Compound, Case, Functional, Remark, Bond dissociation energy at 0 K [eV]
removal of one fluorine atom from an isolated ReF5 molecule to leave ReF4, -, r2SCAN-D4//ωB97X-D3(BJ), not checked against measurements, 4.25
gas-phase dissociation MoCl(PMe3)2 → MoCl(PMe3) + PMe3, -, PBE0-D3(BJ)//ωB97X-D3(BJ), not checked against measurements, 1.00
gas-phase dissociation GaCl2(OtBu) → GaCl2 + OtBu, -, ωB97M-V//ωB97X-D3(BJ), not checked against measurements, 3.72
gas-phase dissociation Hmmp → CH3OCH2C(CH3)OH + CH3, parent molecule: 1-methoxy-2-methyl-2-propanol, B2GP-PLYP-D3(BJ)//ωB97X-D3(BJ), not checked against measurements, 3.52
the gas-phase dissociation SnCl3(OPh) → SnCl3 + OPh, -, r2SCAN-D4//ωB97X-D3(BJ), not checked against measurements, 2.10
removal of CO from gaseous RuBr2(CO)4 to leave RuBr2(CO)3, -, ωB97M-V//ωB97X-D3(BJ), not checked against measurements, 1.27
gas-phase dissociation RhCp(SMe2) → Rh(SMe2) + Cp, -, PBE0-D3(BJ)//ωB97X-D3(BJ), not checked against measurements; a ground state's spin is unsure, 3.14
the gas-phase dissociation SbH2(SiH3) → SbH2 + SiH3, -, r2SCAN-D4//ωB97X-D3(BJ), not checked against measurements, 2.31
Pt(OAc) → Pt + OAc (gas phase), -, B2GP-PLYP-D3(BJ)//ωB97X-D3(BJ), not checked against measurements; a ground state's spin is unsure, 2.92
B(CF3) → B + CF3 (gas phase), -, PBE0-D3(BJ)//ωB97X-D3(BJ), not checked against measurements, 3.19
gas-phase dissociation AcOnBu → CH3CH2CH2CH2O + CH3CO, parent molecule: butyl acetate, ωB97M-V//ωB97X-D3(BJ), not checked against measurements, 4.19
gas-phase dissociation InH2(NHtBu) → InH(NHtBu) + H, -, PBE0-D3(BJ)//ωB97X-D3(BJ), not checked against measurements, 2.91
gas-phase dissociation AuMe(PH3) → AuMe + PH3, -, B2GP-PLYP-D3(BJ)//ωB97X-D3(BJ), not checked against measurements, 1.50
gas-phase dissociation BiPh → Bi + Ph, -, r2SCAN-D4//ωB97X-D3(BJ), not checked against measurements, 2.14
gas-phase dissociation SiCl3(NHtBu) → SiCl2(NHtBu) + Cl, -, ωB97M-V//ωB97X-D3(BJ), not checked against measurements, 4.85
removal of one fluorine atom from an isolated IrF4 molecule to leave IrF3, -, PBE0-D3(BJ)//ωB97X-D3(BJ), not checked against measurements, 3.86